Computed values

We ran DFT-PBEsol on CsK$_{3}$Li$_{2}$Sb$_{2}$ [Pm] and found that its formation energy is -0.47 eV/atom.